Calculated properties

(001) LiBeAs surface (P4/nmm), 6.1 Å thick film by vdW-DF-C09 => theoretical bandgap energy 1.45 eV
PtPdSi₂ (Pmc2₁) by DFT (PBEsol) (remark: doubtful: it includes the strain energy of another functional's geometry) => formation energy -0.67 eV/atom
(11-20) wurtzite CdTe surface (P6₃mc), 9.2 Å thick film by r2SCAN+D4 => electron affinity 3.48 eV; vs measured: CdTe (cubic, F-43m): electron affinity 4.28 eV
In₂GaSbAs₂ (P3m1), Hg_Ga defect (next to 3 As and 1 Sb), on 1 of 6 sublattice sites by MACE-MPA-0 (machine-learned potential) => energy of substitution 0.42 eV